SOGGA predicts that ordered Mg₀.₅Cd₀.₅Se [No. 115] has a heat of formation of -0.82 eV atom⁻¹.
r²SCAN gives Ni₄CuRh₃ [No. 123] a heat of formation of 0.04 eV atom⁻¹.
PET-OMAD-S (machine-learned potential) gives K₂C₄N₄IBr [No. 12] a heat of formation of 0.08 eV atom⁻¹.
r²SCAN predicts that SnNi₂La [No. 166] has a heat of formation of -0.47 eV atom⁻¹.
AM05 predicts that Mn2IrIn [F-43m] (remark: not the ground state) has a heat of formation of 0.14 eV atom⁻¹.
GGA-PBEsol predicts that Pt2AgCu3 [P4/mmm] has a heat of formation of -0.07 eV atom⁻¹.
r2SCAN+SOC gives Pb₃Mg₂BaS₆ [No. 12] a heat of formation of -1.16 eV atom⁻¹.
r2SCAN+rVV10 gives PbCdSn2Se4 [C2/m] a heat of formation of -0.54 eV atom⁻¹.
PET-MAD-S 1.6 (machine-learned potential) predicts that Pt₅ZrSb [No. 123] has a heat of formation of -0.77 eV atom⁻¹.
r²SCAN predicts that Al₃NPAs [No. 156] has a heat of formation of -0.62 eV atom⁻¹.
DFT-LDA predicts that MnFe2In [Fm-3m] (remark: not the ground state; doubtful) has a heat of formation of 0.26 eV atom⁻¹.
RPA@r2SCAN gives Ga₂AgTi [No. 123] a heat of formation of -0.29 eV atom⁻¹.
PET-OMAD-S (machine-learned potential) predicts that CdMg₂ [No. 15] has a heat of formation of -0.09 eV atom⁻¹.
HSE gives AgV [No. 51] (remark: doubtful: it includes the strain energy of another functional's geometry) a heat of formation of 0.51 eV atom⁻¹.
r²SCAN gives chalcopyrite AlCuTe₂ a heat of formation of -0.43 eV atom⁻¹.
r²SCAN gives orthorhombic ZnGeN₂ a heat of formation of -0.33 eV atom⁻¹.
r2SCAN+rVV10 predicts that ZnMgSiO₄ [No. 74] (remark: doubtful: it includes the strain energy of another functional's geometry) has a heat of formation of -2.61 eV atom⁻¹.
WC predicts that Li₂RbSb [No. 160] has a heat of formation of -0.58 eV atom⁻¹.
GGA-PBEsol gives ZrTl₂Br₆ [No. 12] a heat of formation of -1.31 eV atom⁻¹.
DFT-LDA gives Sr2La2Ag2SeS5 [Cm] (remark: doubtful: it includes the strain energy of another functional's geometry) a heat of formation of -1.67 eV atom⁻¹.
GGA-PBEsol gives IrBa₂H₅ [No. 107] a heat of formation of -0.60 eV atom⁻¹.
mBEEF predicts that ZrSiO₄ [No. 216] has a heat of formation of -3.35 eV atom⁻¹. Measurements on ZrSiO4 (phase not stated) find a formation enthalpy of -2036 kJ/mol (298 K).
r²SCAN predicts that ordered Zn₀.₇₅Cd₀.₂₅S [No. 215] has a heat of formation of -0.94 eV atom⁻¹.
r²SCAN gives InZnPtRh [No. 47] a heat of formation of -0.53 eV atom⁻¹.